DFT results

a shorted capacitor of tetragonal (P4mm) PbTiO3 (001) on SrO-ended SrRuO3(001) and under Ag(001), 17 cation planes thick, ending in TiO2, cubic perovskite SrRuO3 and fcc Ag strained to fit the film, abrupt single-domain model by r2SCAN+rVV10 (remark: not checked against measurements) -> lower principal strain of the bottom electrode to fit the film (positive if tensile) -1.0 %, higher principal strain of the bottom electrode to fit the film (positive if tensile) -1.0 %, lower principal strain of the top electrode to fit the film (positive if tensile) -5.0 %, higher principal strain of the top electrode to fit the film (positive if tensile) -5.0 %